Computed values

B2MgS2Se2 in Cm / r2SCAN+D3(BJ)-ATM (remark: doubtful: it includes the strain energy of another functional's geometry) / energy of formation -0.62 eV per atom
gallium orthovanadate (GaVO4) in I-4 / PBEsol / energy of formation -2.16 eV per atom
chromium dinitride (CrN2) in P-6m2 / PET-OMat-S+D3(BJ) (machine-learned potential) / energy of formation -0.46 eV per atom
AlBAsSb in Pmm2 / PET-MAD-S 1.6 (machine-learned potential) / energy of formation 0.07 eV per atom
Ga2S4Te in C2/m / rev-vdW-DF2 / energy of formation -0.56 eV per atom
ordered Cd0.2Zn0.8S in R3m / PBEsol+D3 / energy of formation -0.81 eV per atom
AlCsSe2 in Ama2 / LDA+SOC (remark: doubtful: it includes the strain energy of another functional's geometry) / energy of formation -1.14 eV per atom
Cu2HgS2SeSnTe in Cm / r2SCAN / energy of formation -0.31 eV per atom
AgCu2W in P4/mmm / HSE06 / energy of formation 0.32 eV per atom
Al3BNP3 in Pmm2 / r2SCAN+D3(BJ) / energy of formation -0.51 eV per atom
Cu3S4V in P-43m / r2SCAN / energy of formation -0.63 eV per atom
Ni2RuW in P4/mmm / vdW-DF-cx / energy of formation -0.04 eV per atom